First-principles data

crystal  symmetry  case  theory  ΔE_f [eV]
NbWSSe3  P3m1  neutral W interstitial, 24-atom cell, from the pure elements  PBE+D3(BJ)  1.8